Computed values

zinc-blende Si0.5Ge0.5 [F-43m], W-for-Si substitution (W_Si), an ordered alloy, charge 0, spin 1, about Td symmetry, nucleus: W with 4 Ge at 2.48 to 2.49 Å, part of the defect and with the most spin
functional: DFT-HSE06
remark: transition-metal guests' couplings missed their lab check; the orbital term is left out, and may be large; the isotropic part lacks core polarization; in a test radical the isotropic part was over 25% off the all-electron value
axial ¹⁸³W hyperfine coupling b (A∥ = a + 2b): 0.00 MHz

C [Fd-3m], W on C's site, charge 0, spin 1, about Td symmetry, nucleus: W with 12 C at 1.86 to 2.59 Å, part of the defect and with the most spin
functional: DD-PBE0 on HSE06 geometries
remark: transition-metal guests' couplings missed their lab check; the orbital term is left out, and may be large; the isotropic part lacks core polarization
axial ¹⁸³W hyperfine coupling b (A∥ = a + 2b): 0.00 MHz

InGaZnO4 [P2/m], Li–W complex (Li_Zn–W_In), Ga and Zn ordered in rows, charge +1, spin 1/2, on the In site with 6 O at a mean 2.19 Å, about C1 symmetry, nucleus: W with 6 O at 1.85 to 2.08 Å, part of the defect and with the most spin
functional: DD-PBE0 on HSE06 geometries
remark: transition-metal guests' couplings missed their lab check; sensitive to the k-mesh; the orbital term is left out, and may be large; the isotropic part lacks core polarization
axial ¹⁸³W hyperfine coupling b (A∥ = a + 2b): -33.9 MHz

wurtzite AlN, W-for-Al substitution (W_Al), charge +2, spin 1/2, about Cs symmetry, nucleus: W with 4 N at 1.90 to 1.96 Å, part of the defect and with the most spin
functional: DD-PBE0 on HSE06 geometries
remark: transition-metal guests' couplings missed their lab check; the orbital term is left out, and may be large; the isotropic part lacks core polarization
axial ¹⁸³W hyperfine coupling b (A∥ = a + 2b): 27.2 MHz